First-principles data

Mn₂CrTaO₆ [R3] by r2SCAN+U => rms displacement at 298 K (Mn, c) 0.095 Å, rms displacement at 298 K (Mn, perpendicular to c) 0.075 Å, rms displacement at 298 K (Cr, c) 0.057 Å, rms displacement at 298 K (Cr, perpendicular to c) 0.054 Å, rms displacement at 298 K (Ta, c) 0.056 Å, rms displacement at 298 K (Ta, perpendicular to c) 0.055 Å
PrAgPb [P6₃mc], conduction electrons by HSE06 => Seebeck coefficient at 300 K (doping 1e+18 per cm³) -16 μV/K, Seebeck coefficient at 300 K (doping 1e+19 per cm³) -16 μV/K, Seebeck coefficient at 300 K (doping 1e+20 per cm³) -17 μV/K, Seebeck coefficient at 300 K (doping 1e+21 per cm³) -19 μV/K
Ni₂HfGeO₆ [R3] by r2SCAN+U => rms displacement at 298 K (O, c) 0.070 Å, rms displacement at 298 K (O, perpendicular to c) 0.066 Å
MgTeO₄ [P2/c], at 300 K by r2SCAN => median free path (heat carriers) 59 nm, median speed (heat carriers) 3.5 km/s, median lifetime (heat carriers) 13 ps
DyAlO₃ perovskite by r2SCAN => Frohlich binding (hole) 305 meV, Frohlich binding (electron) 277 meV
Ba2YBiO6 [C2/m], at 300 K by r2SCAN => frequency below which heat is carried (50%) 76 cm-1, frequency below which heat is carried (90%) 273 cm-1
tetragonal As₂O₅ by r2SCAN => electron Frohlich coupling 1.62, electron polaron binding 123 meV, electron polaron mass 0.54 m_e, hole Frohlich coupling 5.39, hole polaron binding 437 meV, mean longitudinal polar phonon 75 meV
Y₂Ga₂Te [R3̄m] by r2SCAN => phonon energy below which half of the resistivity at 77 K lies 16 meV
Sm₄N₂S₃ [C2/m] by r2SCAN => highest polar longitudinal frequency 672 cm-1
Ba2HfTiN4 [P4mm], at 600 K by r2SCAN => frequency below which heat is carried in 100 nm grains (50%) 81 cm-1, frequency below which heat is carried in 100 nm grains (90%) 433 cm-1
Na₂ZnGeO₄ [Pc], hole carriers by r2SCAN with spin–orbit coupling (remark: The holes are so heavy that they may hop rather than move in bands, which the calculation assumes) => Seebeck coefficient at 600 K (doping 1e+18 per cm³) 844 μV/K, Seebeck coefficient at 600 K (doping 1e+19 per cm³) 645 μV/K, Seebeck coefficient at 600 K (doping 1e+20 per cm³) 447 μV/K, Seebeck coefficient at 600 K (doping 1e+21 per cm³) 251 μV/K
Ag3Bi3SnS8 [R-3m] by r2SCAN => nearest neighbours (Sn–S) 2.60 Å, nearest neighbours (Ag–S) 2.76 Å, nearest neighbours (Bi–S) 2.82 Å
In₂GaAs₃ [I4̄m2], conduction electrons by HSE06 with spin–orbit coupling => highest power factor over relaxation time (300 K) 0.71 ×10¹⁰ W/(m K² s), highest power factor over relaxation time (600 K) 2.0 ×10¹⁰ W/(m K² s), highest power factor over relaxation time (900 K) 4.0 ×10¹⁰ W/(m K² s)
RbMgCl₃ [P6₃/mmc] by r2SCAN+rVV10 => formation energy -2.31 eV/atom
Ba₂ZnBiP [P2₁/m], conduction electrons by HSE06 with spin–orbit coupling => Seebeck coefficient at 900 K (doping 1e+18 per cm³) 42 μV/K, Seebeck coefficient at 900 K (doping 1e+19 per cm³) -431 μV/K, Seebeck coefficient at 900 K (doping 1e+20 per cm³) -311 μV/K, Seebeck coefficient at 900 K (doping 1e+21 per cm³) -127 μV/K
Ca₆ZrSe₈ [Fm3̄m] by r2SCAN and r2SCAN+rVV10 => electronic permittivity 5.40, ionic permittivity 6.70, refractive index 2.32, birefringence 0.000, reflectance below the gap 0.159, electronic polarisability 57.1 Å³ per formula unit